First-principles data

formula & space group & case & method & remark & result \\
\hline
zinc-blende SiGe & F-43m & Si-site B neighboring a vacancy on the Si sublattice, chemically ordered alloy, total spin moment of 2 μ_B in the -1 charge state and 1 μ_B in the -2 charge state & r2SCAN + one-dimensional multiphonon theory with HSE06 coupling & the spin is unsure; the pair isn't bound at some charges; from an extrapolated curve; other routes probably dominate; such values missed their lab check badly, and real capture can be far faster & direct multiphonon capture cross-section at 300 K (hole capture at charge -2) 1.7e-19 cm² \\
cubic yttria & Ia-3 & Y-site Al neighboring O-site F, charge +1, C1 symmetry, local vibrational mode: the only one, mainly a stretch of O-Al & RPBE at r2SCAN's lattice & its lab check passed, but had no case like this; may lie within the host's longitudinal optical band & harmonic wavenumber 641 cm-1 \\
the reactant complex of the gas-phase protolysis Rh(hfac)(CO)2 + N2H4 → Rh(NH2NH)(CO)2 + Hhfac & - & singlet; Hhfac: hexafluoroacetylacetone (enol), hfac: hexafluoroacetylacetonate & PBE0-D3(BJ)//ωB97X-D3(BJ) & not checked against measurements & enthalpy at 298 K relative to the separated reactants -31.0 kJ/mol \\
silicon carbide (SiC) & F-43m & interstitial copper at an intrinsic stacking fault on the (111) plane, q = +1, with respect to the lowest-energy bulk site on the polar fault's low-energy side & r2SCAN (VASP) & not checked against measurements; uncertain by about 0.01 eV from the potential step across the fault & site energy (11.0 Å from the fault's middle towards the anion face, beside 4 C) 0.247 eV; site energy (13.5 Å from the fault's middle towards the anion face, beside 4 C) 0.245 eV; site energy (13.5 Å from the fault's middle towards the cation face, beside 4 Si and 6 C) 1.627 eV \\
Rh atom dissolved interstitially in amorphous SrTiO3 & - & in charge state 0, mean value across supercells & HSE06 on r2SCAN geometries & not checked against measurements; a learned potential made the glass & barrier to migrate 10 Å from its lowest site 1.44 eV \\
reaction Ru(cymene)(tmm)* → Ru(cyclo[C(CH(CH3)2)CHCHC(CH2)CHCH])(tmm)* + H* on Ru(0001) precovered with 3.8 NH per nm² & - & 1.59 nm² cell, cymene: p-cymene, tmm: trimethylenemethane & harmonic transition-state theory on rev-vdW-DF2 & this method missed its lab check on clean surfaces' barriers; may be too fast, as any rise to the separated fragments isn't counted & log10 of the forward rate constant in s⁻¹ (200 °C) 11.5; log10 of the forward rate constant in s⁻¹ (300 °C) 11.8; log10 of the forward rate constant in s⁻¹ (400 °C) 12.0 \\
amorphous Al2O3 layer on a bixbyite-structured In2O3(001) substrate & - & Al atom (bonded to 4 O at 1.73 to 1.85 Å; 1.9 Å from the defect's centre; 0.9 Å into the amorphous Al2O3 from the interface) at an O vacancy (charge +2; 0.1 Å into the amorphous Al2O3 from the interface) in a stack & HSE06 ΔSCF & atoms' shifts narrowly missed their lab check; one small model of the interface; includes a wider rearrangement of the stack; the frozen core made Al's shifts 12% off in test molecules & core-level Al 2p binding-energy shift (relative to the mean line inside the amorphous Al2O3 without the defect) 0.62 eV \\
Si(100)-(2×1) with the dangling bond of every dimer atom saturated by one Cl & - & N atom (in C4H11N; bonded to 2 H and C, and to Si of the surface; donating 2 H bonds to Cl) of reacted tBuNH2 (bonded to the surface, from which Cl came loose), θ = 0.85 nm⁻² & r2SCAN ΔSCF on r2SCAN+rVV10 geometries & not checked against measurements; other products may be lower & core-level N 1s binding-energy shift (relative to N bonded to 2 H and C in gaseous tBuNH2) 1.45 eV; initial-state part of the N 1s shift (relative to N bonded to 2 H and C in gaseous tBuNH2) 4.04 eV; final-state (screening) part of the N 1s shift (relative to N bonded to 2 H and C in gaseous tBuNH2) -2.59 eV \\
isolated Nb adatom on the bare GaN(10-10) surface & - & - & r2SCAN+rVV10 & the adatom is metastable, as it's lower once it enters or rearranges the surface & distance to the nearest N atom (at its lowest site) 1.94 Å; height above the clean surface's outermost atom (at its lowest site) 1.26 Å; Bader charge (at its lowest site) 1.48 e; magnitude of its Hirshfeld spin moment (at its lowest site) 0.92 μB \\
o-hafnia & Pca2_1 & Hf-site Ti neighboring H in an interstitial position, charge -2, spin 1/2, about C1 symmetry, nucleus: H with 3 Hf at 1.95 to 2.54 Å and 2 O at 2.12 to 2.14 Å, part of the defect, 2.62 Å from the atom with the most spin & PBEsol on HSE06 geometries & the electron may be partly the host's own & isotropic ¹H hyperfine coupling a -2.24 MHz; axial ¹H hyperfine coupling b (A∥ = a + 2b) 4.79 MHz; net spin on the atom (in its Voronoi cell) 0.011 electrons \\
amorphous ternary oxide containing gallium and zinc in a mole ratio of 5 to 1 & - & O atom (bonded to 2 Ga and 1 Zn; 3.99 Å from the defect) at interstitial H (charge -1; as a hydroxyl; nearest metals Ga at 2.3 Å, Ga at 2.5 Å, Ga at 2.6 Å, Zn at 2.7 Å and Ga at 2.9 Å) & HSE06 on r2SCAN geometries & such values missed their lab check; a learned potential made the glass; metals trap two of the electrons & quadrupole coupling C_Q of ¹⁷O 4.82 MHz \\
gas-phase activation of HI by Rh(Me-amd)(CO) to give the oxidative addition product RhH(Me-amd)I(CO) & - & Me-amd: N,N'-dimethylacetamidinate & ωB97X-D3(BJ) & - & Hirshfeld charge on the Rh in the product 0.35 e \\
an As dangling bond (backed by one As, one Ga and one In) near the interface of Al2O3 on As-terminated In0.5Ga0.5As(001) & - & 1.4 Å into the In0.5Ga0.5As from interface 2, the lower As-terminated (001) face of In0.5Ga0.5As against Al2O3, total charge 0, reaction: among the atoms of As-H + HCl, a step that breaks As-H, As-H and Ga-As and forms As-As and H-H & HISS + transition-state theory with a kT/h prefactor & one path at one site in one model; a more direct path may be much lower; not checked against measurements & log10 of the zero-point-corrected forward rate per second (at 125 °C) -13.9; log10 of the zero-point-corrected forward rate per second (at 400 °C) -2.7; log10 of the zero-point-corrected reverse rate per second (at 125 °C) 1.6; log10 of the zero-point-corrected reverse rate per second (at 400 °C) 6.4 \\
monoclinic ZrO2 & P21/c & F on O's site next to interstitial F, charge -1, spin 1/2, on the O site with 3 Zr at a mean 2.09 Å, about C1 symmetry, nucleus: Zr with 7 O at 2.05 to 2.21 Å, 4.08 Å from the atom with the most spin & DD-PBE0 on HSE06 geometries & not checked against measurements & quadrupole coupling eQVzz/h of ⁹¹Zr -22.9 MHz \\
bare Mo(110) & - & band of the rock of CH3 bonded to C (the 2nd highest in wavenumber of 3 such; one mode per cell) at the reacting site after the step AlMe2(OiPr) → AlMe(OiPr)* + Me*, 1.1 nm² cell & GGA-PBEsol & such values missed their lab check in r2SCAN+rVV10; the product may have lower forms & harmonic wavenumber 1064 cm-1 \\
α-cristobalite SiO2(101) with 4.9 single silanols per nm² & - & surface O atom (bonded to Si, and to Sb of the adsorbate; 0.3 Å below the adsorbate-free surface's top heavy atom) beside the adsorbed product of the step O-Sb(OEt)2* + H → O-Sb(OEt)* + EtOH (earlier: Sb(OEt)3 binds at O-H and loses OEt as EtOH), coverage 0.61 per nm² & r2SCAN ΔSCF on r2SCAN+rVV10 geometries & its lab check passed, but had no case like this; the product may have lower forms; less sure, as electrons probably drifted into a level that the hole pulls down & core-level O 1s binding energy (from the vacuum level of the adsorbate-free surface, calibrated to one measured line) 536.92 eV; core-level O 1s binding-energy shift (relative to the substrate's own line) -1.05 eV; final-state (screening) part of the O 1s shift (relative to the substrate's own line) -0.68 eV \\
amorphous ternary oxide containing indium and zinc in a mole ratio of 1 to 3 & - & mean spectrum of 8 random O atoms, defect-free quenched configuration #7, spectral broadening 1 eV, measured ZnO peak used as the energy calibration standard & LAK with a full core hole on r2SCAN geometries & such values missed their lab check; a learned potential made the glass & onset of the O K-edge absorption (where the cross-section reaches 0.25 Mb) 531.78 eV; centroid of the O K-edge absorption (over 528 to 548 eV) 538.45 eV; peak energy of the O K-edge absorption (the only peak) 534.5 eV \\
Ge dangling bond backed by two Si and one Ge near the interface of SiO2 on relaxed Si0.5Ge0.5(001) & - & 0.5 Å into the Si0.5Ge0.5 from interface 2, total charge 0, reaction: Ge-H → bare Ge + H in a nearby bond & HISS & one path at one site in one model; more than one step, with one saddle converged; the same calculation in HSE06 missed its lab check & forward barrier 2.53 eV \\
gas-phase dissociative ionization e⁻ + PMe2(OSiMe3) → PMe2⁺ + OSiMe3 + 2 e⁻ & - & - & CCSD(T)//ωB97X-D3(BJ) & not checked against measurements & thermochemical threshold energy at 0 K 12.31 eV \\
Ge(100)-(2×1), with one H on each dimer atom & - & recoil ejection of H from the surface, kick 25° from the outward normal at a random open azimuth to the H atom, which has 1 H-Ge bond to the surface and is outermost, 1.28 nm² cell at 0 K, one trajectory after a recoil of 3.262 eV & r2SCAN molecular dynamics & - & rise of the H (at 2.73 fs) 0.56 Å; rise of the H (at 6.02 fs) 1.02 Å; rise of the H (at 12.08 fs) 1.55 Å \\
V_P near the interface of an Al2O3 layer on the In-terminated InP(001) surface & - & 4.9 Å into the InP from interface 2, the lower cation-terminated (001) face of InP against Al2O3, at a site bonded to 4 In & HSE06 hybrid DFT & one site in one model; shallow levels aren't counted & stable charge with the Fermi level at the VBM of InP 3 e; stable charge with the Fermi level at the CBM of InP -1 e \\
elementary step SiH3N(CH3)2* → SiH2N(CH3)2* + H* on NiSi(111) (Ni/Si termination) precovered with 1.9 cyclopentadienyl (Cp) per nm² & - & lateral cell area: 1.54 nm² & rev-vdW-DF2 & this method missed its lab check on clean surfaces' barriers; the saddle has no imaginary mode on a rigid slab; the saddle is mainly another motion than the bond's breaking; the clean surface's cell may differ in width; the clean surface's value is doubtful & energy of the transition state less that on the clean surface, both relative to the gas 0.51 eV \\
amorphous ternary oxide containing gallium and zinc in a mole ratio of 2 to 1 & - & O atom (bonded to 3 Ga; 3.05 Å from the defect) at interstitial H (charge +1; as a hydroxyl; nearest metals Ga at 2.4 Å, Ga at 2.6 Å, Zn at 2.6 Å, Ga at 2.6 Å and Zn at 3.2 Å) & HSE06 on r2SCAN geometries & such values missed their lab check; a learned potential made the glass & quadrupole coupling C_Q of ¹⁷O 4.45 MHz \\
rutile titanium dioxide & - & Ti-site In & r2SCAN with HSE06 band edges & the host's gap is unsure; the carriers probably lie mostly on the host's atoms; this method missed its lab check & transition level above valence band (+1/-1) 0.24 eV; transition level below conduction band (+1/-1) 3.13 eV \\
amorphous In-Ga-Zn oxide (In:Ga:Zn = 2:3:1) & - & In atom (bonded to 5 O at 2.08 to 2.16 Å), defect-free, quenched sample 8 & HSE06 on r2SCAN geometries & such values missed their lab check, which had only other elements; a learned potential made the glass & quadrupole coupling C_Q of ¹¹⁵In 307 MHz \\
reaction SiHCl3* → SiCl3* + H* on Si-terminated Mo3Si(110) precovered with 3.7 PF3 per nm² & - & lateral cell area: 1.35 nm² & harmonic transition-state theory on rev-vdW-DF2 & this method missed its lab check on clean surfaces' barriers; any barrier to entering the layer is left out; may be too fast, as any rise to the separated fragments isn't counted & log10 of the reaction probability per collision from the gas (300 °C, if the layer doesn't block it) -3.3 \\
gas-phase protolysis Mo(N(CH3)2)4 + CH3CH(CH3)OH → Mo(CH3CH(CH3)O)(N(CH3)2)3 + HN(CH3)2 & - & - & PBE0-D3(BJ)//ωB97X-D3(BJ) & the same calculation in ωB97M-V missed its lab check on activation energies & activation enthalpy at 298 K (from separated reactants, singlet path) 10.5 kJ/mol \\
hydroxylated (0001) surface of α-Al2O3 at a bridging OH coverage of 15.3 nm⁻² & - & band of the symmetric Hf-O stretch of O bonded to two Al and Hf (mixed with the Al-O stretch of O bonded to two Al and Hf; skeletal bend at Al bonded to six O; one mode per cell) at the reacting site after the step O-H* + O-Hf(OH)3* → (O)2Hf(OH)2* + H2O (earlier: HfCl4 binds at O-H and loses Cl as HCl, then H2O replaces the grafted group's Cl with OH, releasing HCl (three times)), A_cell = 1.4 nm² & rev-vdW-DF2 & the product may have lower forms & mean length of the stretching bonds 1.967 Å \\
HZO (HfZrO4) & Pc & O-site C, O site, CN = 1 Hf + 2 Zr, ⟨d⟩ = 2.11 Å, M = 0 μB (q = 0) and 1 μB (q = -1), metastable geometry for q = -1 & r2SCAN meta-GGA & one charge is never the lowest (negative U); a lower electronic state was found; one vibration describes it poorly; such values missed their lab check & Huang Rhys factor (charge 0, from the geometry of charge -1) 22; effective phonon energy (charge 0, along the 0/-1 configuration coordinate) 51 meV; effective phonon energy (charge -1, along the 0/-1 configuration coordinate) 33 meV \\
amorphous In-Ga oxide (In:Ga = 2:1) & - & Ga atom (bonded to 5 O; 3.55 Å from the defect) at an O vacancy holding two H (charge 0; as two H on metals; the missing O was bonded to 2 In and 1 Ga; nearest metals Ga at 1.9 Å, In at 2.0 Å, In at 2.1 Å, In at 3.4 Å and In at 3.8 Å) & r2SCAN meta-GGA & such values missed their lab check; a learned potential made the glass; the structure isn't a minimum in HSE06; includes a lasting rearrangement of the glass & quadrupole coupling C_Q of ⁷¹Ga -9.0 MHz; field-gradient asymmetry η 0.45 \\
vapor-phase conversion of MoO2(CH3)Br and Al(CH3)3 into MoO2(CH3)2 and Al(CH3)2Br by exchange of ligands & - & - & ωB97X-D3(BJ) & - & Al-Br distance (new bond in the second product) 2.27 Å; Al-Br Mayer bond order (new bond in the second product) 1.12; Hirshfeld charge on the Al in the second product 0.55 e \\
rock-salt TaC & Fm-3m & Zr migration by the vacancy mechanism, path: the lowest for long-range travel, on Ta's site, paired with a vacancy of Ta & GGA-PBEsol & a rival form or path lies close; not checked against measurements & migration barrier at a hydrostatic volume change of -1.5% 5.862 eV; migration barrier at a hydrostatic volume change of +1.5% 5.395 eV; migration barrier at -2% biaxial strain in the (001) plane in the most favourable orientation 5.803 eV; migration barrier at +2% biaxial strain in the (001) plane in the most favourable orientation 4.694 eV; migration barrier at -1% strain under uniaxial stress along [100] in the most favourable orientation 5.541 eV; migration barrier at +1% strain under uniaxial stress along [100] in the most favourable orientation 5.421 eV \\